DFT results

formula & symmetry & functional & result \\
\hline
NiHf2S4 & P-1, no. 2 & r2SCAN & formation energy -1.54 eV per atom \\
Ta3SbO9 & Pnma, no. 62 & r2SCAN & mass density 8.39 g/cm³; energy relative to competing phases 51 meV per atom; cohesive energy per atom 6.73 eV per atom \\